First-principles data

| crystal | system | functional | remark | ¹⁷⁷Hf Fermi contact hyperfine interaction [MHz] | ¹⁷⁷Hf dipolar HFC A_dip (A∥ = A_iso + 2A_dip) [MHz] |
|---|---|---|---|---|---|
| ferroelectric orthorhombic hafnium oxide | N(O), charge +2, spin 1/2, on the O site with 3 Hf at a mean 2.10 Å, about C1 symmetry, nucleus: Hf with 6 O at 2.05 to 2.20 Å and 1 N at 2.20 Å, 2.2 Å from the atom with the most spin | PBEsol on HSE06 geometries | the electron may be partly the host's own; the isotropic part lacks core polarization | -11.5 | -0.12 |